First-principles data

## rhombohedral Pb$_3$Ba(0001) surface [No. 166], 22.9 Å slab
HSE results
E$_{vac}$ − E$_F$: 3.07 eV

## Fe8N, (101) film, about 8 Å thick, with Mn for the outermost Fe
r²SCAN results
net magnetization: 2.40 μB per atom

## tetragonal ZnHg$_2$MgTe$_4$ [No. 115]
MACE-MPA-0 (machine-learned potential) results
average volume per atom: 34.6 Å³/atom

## GaAlN2 [P4/nmm], neutral Al vacancy, 32-atom cell
HSE results
computed largest gap near E$_F$: 1.900 eV
computed E$_{LUMO}$ − E$_{HOMO}$: 0.000 eV
net spin magnetic moment per cell: 3 μ_B
largest on-site spin moment: 0.458 μ_B

## orthorhombic ordered Sb$_2$Se$_{0.5}$Te$_{2.5}$(100) surface [No. 44], 6.5 Å slab
GGA-PBEsol results
surface energy: 0.27 J/m²

## orthorhombic Al$_2$GaIn$_2$As$_5$(010) surface [No. 44], 8.3 Å slab
HISS+SOC results
electron affinity: 3.84 eV

## monoclinic OsRb$_2$O$_2$F$_4$ [No. 12], N dopant on an O site, 1 of 8 replaced
HSE results
computed largest gap near E$_F$: 2.149 eV
computed E$_{LUMO}$ − E$_{HOMO}$: 2.149 eV
net spin magnetic moment per cell: 1 μ_B
largest on-site spin moment: 0.560 μ_B

## monoclinic BiCaS$_2$Br(010) surface [No. 12], 4.0 Å slab
HSE results
surface energy: 0.27 J/m²

## monoclinic Cd$_2$SrK$_2$O$_4$ [No. 12]
OFR2 results
remark: doubtful: it includes the strain energy of another functional's geometry
ΔH$_f$: -1.56 eV atom⁻¹

## monoclinic Ge$_3$Se$_2$Te(010) surface [No. 11], 6.1 Å slab
GGA-PBEsol results
electron affinity: 4.40 eV

## tetragonal Ni$_3$Fe$_2$Mn [No. 123], Cu dopant on a Ni site (site 3 of 4), x_Cu = 16.7%
mTASK results
average DOS within approximately ±0.4 eV of the Fermi level: 0.514 states/eV per atom
spin polarization ratio near the Fermi energy: -53.36 %
net spin magnetic moment per cell: 22.78 μ_B
largest on-site spin moment: 3.786 μ_B

## tetragonal In$_2$Pd$_4$Ca [No. 140]
HISS results
average DOS within approximately ±0.4 eV of the Fermi level: 0.334 states/eV per atom

## monoclinic OsK$_2$Cs$_2$O$_4$ [No. 12]
GGA-PBEsol results
average volume per atom: 21.5 Å³/atom

## orthorhombic Na$_2$Co$_2$Ca$_3$BaN$_2$ [No. 69]
SevenNet-0 (machine-learned potential) results
G$_{VRH}$: 22.07 GPa
VRH-averaged elastic modulus E: 57.35 GPa
maximum zone-centre phonon frequency ω$_{max}$ of the modelled cell: 768.4 cm^-1
ΔE$_{mix}$ vs. P4/mmm Ba$_2$CoNaN and P4/mmm Ca$_2$CoNaN: 25.61 meV/atom
VRH Poisson's ratio: 0.299
isotropic aggregate V$_P$: 4.716 km s⁻¹

## monoclinic ordered Mg$_{0.75}$Zn$_{0.25}$O [No. 12], Li dopant on a Mg site (site 3 of 3), 1 of 12 replaced
r2SCAN+D3(BJ)-ATM results
net spin magnetic moment per cell: 1 μ_B
largest on-site spin moment: 0.208 μ_B

## trigonal Mo$_2$WS$_5$Te [No. 156]
r2SCAN+rVV10 results
unit cell dimension a: 3.229 Å
c lattice constant: 19.07 Å

## Ca2SnTe3 [P-3m1]
MS1 results
computed smallest direct gap: 1.457 eV

## trigonal V$_7$Ti$_5$(10$\bar{1}$0) surface [No. 164], 12.9 Å slab
HSE12s results
remark: doubtful: it includes the strain energy of another functional's geometry
surface energy: 1.80 J/m²

## InAs, Hg dopant on an In site, 1 of 16 replaced
r²SCAN results
remark: doubtful
substitution energy E$_{sub}$: 1.48 eV

## monoclinic Au$_6$ZrMg [No. 12], neutral vacancy on the Au sublattice (next to 8 Au, 2 Mg and 2 Zr), 32-site supercell
HSE results
average DOS within approximately ±0.4 eV of the Fermi level: 0.309 states/eV per atom

## trigonal Al$_6$Zn$_2$Fe [No. 157], Li dopant on a Zn site, 1 of 12 replaced
r2SCAN+SOC results
remark: doubtful: it includes the strain energy of another functional's geometry
substitution energy E$_{sub}$: 0.32 eV

## orthorhombic CdSr$_2$As$_2$ [No. 36], neutral vacancy on the Cd sublattice, 30-site supercell, all Δμ = 0 relative to the elemental phases
AM05 results
remark: doubtful: it includes the strain energy of another functional's geometry
formation enthalpy: 2.24 eV

## Hf3TiBi2P2 [P3m1], O substituting for P (next to 3 Hf and 3 Ti), 12.5% O
r2SCAN+SOC results
average DOS within approximately ±0.4 eV of the Fermi level: 0.353 states/eV per atom

## HfS2, Ti substituting for Hf in a sheet, 11.1% Ti
vdW-DF2 results
ionization potential: 6.71 eV

## monoclinic Ge$_7$Si$_5$ [No. 6], neutral Si self-interstitial, 24-atom cell, Ge-rich growth conditions
GGA-PBEsol results
formation enthalpy: 3.25 eV

## TiCu2Al4 [R3m]
EAM (force field) results
lowest zone-centre optic mode frequency (negative when imaginary): 46.16 cm^-1

## Hf2WPb [P4/mmm]
r²SCAN results
average DOS within approximately ±0.4 eV of the Fermi level: 0.461 states/eV per atom

## hexagonal Ru$_3$V(0001) surface [No. 194], 8.4 Å slab
PET-OMat-S (machine-learned potential) results
surface energy: 2.09 J/m²

## InGa7P8 [Amm2], neutral In-on-Ga antisite (site 4 of 4), 32-atom cell, from the pure elements
PET-MAD-S 1.6 (machine-learned potential) results
formation enthalpy: 0.63 eV

## monoclinic Pt$_4$Cr [No. 12]
GGA-PBEsol results
unit cell dimension a: 8.658 Å
lattice parameter b: 3.863 Å
c lattice constant: 6.119 Å

## orthorhombic ordered Si$_{0.5}$Ge$_{0.1}$Sn$_{0.4}$ [No. 44]
HISS results
computed largest gap near E$_F$: 0.749 eV
computed E$_{LUMO}$ − E$_{HOMO}$: 0.749 eV

## Y2Ge5 [Pmmn], (100) surface, 9.7 Å film
r²SCAN results
E$_{vac}$ − E$_F$: 3.98 eV